Simulation summary

With r²SCAN+rVV10, we obtain for an S atom (bonded to H and C, and to Zr of the surface; donating an H bond to O) of intact adsorbed BuSH on pristine monoclinic ZrO2(-111) (0.75 nm⁻² coverage) (remark: at best metastable, as a reacted form is lower) a S–H bond length of 1.37 Å, a S–C bond length of 1.82 Å, a S–Zr bond length to the surface of 2.82 Å, a donated H-bond length (H···O) of 1.91 Å and a Δz above the uppermost heavy atom of the adsorbate-free surface of 1.6 Å. With r²SCAN+rVV10, we obtain for an S atom (bonded to H and C, and to Si of the surface) of intact adsorbed EtSH on uncovered (100) face of Si0.5Ge0.5, reconstructed into asymmetric dimers with primitive (2×2) periodicity (0.82 nm⁻² coverage) (remark: one random arrangement of the alloy) a S–H bond length of 1.37 Å, a S–C bond length of 1.83 Å, a S–Si bond length to the surface of 2.31 Å and a Δz above the uppermost heavy atom of the adsorbate-free surface of 1.5 Å.